First-principles data

Sr2Pd2In3 (C2/m) was studied in DFT (r2SCAN), where its D(EF) equals 0.45 per eV per atom. SrRhPdGe2 (P4/nmm) was studied in DFT (r2SCAN), where its D(EF) equals 0.35 per eV per atom. barium gallium germanide (Ba2Ga3Ge5) (P-4m2) was studied in DFT (r2SCAN), where its D(EF) equals 0.28 per eV per atom. Within DFT (r2SCAN), hafnium cobalt phosphide (HfCo6P4) (P-6m2) is found to have a D(EF) of 0.29 per eV per atom. Within DFT (r2SCAN), Hf4AuGaN2 (P-6m2) is found to have a D(EF) of 0.31 per eV per atom. TaPtCuZn (F-43m) was studied in DFT (r2SCAN), where its D(EF) equals 0.27 per eV per atom. palladium vanadium selenide (PdV4Se8) (F-43m) was studied in DFT (r2SCAN), where its D(EF) equals 0.60 per eV per atom. La11Zn4Al9 intermetallic (Cmmm) was studied in DFT (r2SCAN), where its D(EF) equals 0.59 per eV per atom. Within DFT (r2SCAN), tungsten aluminum germanide (W3Al4Ge2) (C2) is found to have a D(EF) of 0.28 per eV per atom. potassium sodium zinc fluoride (K3Na2ZnF9) (P-3m1) was studied in DFT (r2SCAN), where its D(EF) equals 0.80 per eV per atom. Within DFT (r2SCAN), Lu3Cu4Si4 (Immm) is found to have a D(EF) of 0.20 per eV per atom. Within DFT (r2SCAN), Mn2Au4Zn3 intermetallic (C2/m) is found to have a D(EF) of 0.38 per eV per atom. silver bismuth telluride (R-3m) was studied in r2SCAN+rVV10, where its D(EF) equals 0.036 per eV per atom. Within DFT (r2SCAN), Mn4ZnSiC2 (P-6m2) is found to have a D(EF) of 0.11 per eV per atom. calcium arsenide (CaAs3) (P-1) was studied in DFT (r2SCAN), where its D(EF) equals 0.019 per eV per atom. Mg5Pd2ZnIn2 intermetallic (P4/mbm) was studied in DFT (r2SCAN), where its D(EF) equals 0.30 per eV per atom. lanthanum zinc silicide (La3ZnSi3) (Imm2) was studied in DFT (r2SCAN), where its D(EF) equals 0.43 per eV per atom. Within DFT (r2SCAN), Ca8PtIn2 intermetallic (C2/m) is found to have a D(EF) of 0.77 per eV per atom. yttrium rhodium telluride (Y6RhTe5) (C2/m) was studied in r2SCAN+rVV10, where its D(EF) equals 0.47 per eV per atom. Within DFT (r2SCAN), Ti6CrFe5 intermetallic (Immm) is found to have a D(EF) of 0.58 per eV per atom. Within DFT (r2SCAN), La4AuGeN (Cmcm) is found to have a D(EF) of 0.16 per eV per atom. Ca6Mg5Sn intermetallic (Cmmm) was studied in DFT (r2SCAN), where its D(EF) equals 0.61 per eV per atom. Bi2Ge3Te6 (R3m) was studied in r2SCAN+rVV10, where its D(EF) equals 0.095 per eV per atom. Within r2SCAN+rVV10, Bi4As3 (R-3m) is found to have a D(EF) of 0.48 per eV per atom.